Formula  System  Functional  Remark  Co 2p3/2 relative binding energy (substrate line set to zero) [eV]  Initial-state Co 2p3/2 chemical shift referenced to the substrate signal [eV]  Co 2p3/2 XPS shift due to final-state effects, measured from the substrate's own peak [eV]
Co(0001) (clean surface)  surface Co atom (bonded to 9 Co, and to C of the adsorbate; 0.1 Å above the adsorbate-free surface's top heavy atom; one of 3 alike) beside reacted SiMe3(NHSiMe3) (split into C5H16NSi2 (on Co) and CH3 (on Co)), 0.68 nm⁻² coverage  r²SCAN ΔSCF on r²SCAN+rVV10 geometries  its lab check passed, but had no case like this; other products may be lower; about the mean of a spin-split line  -0.09  -0.12  0.03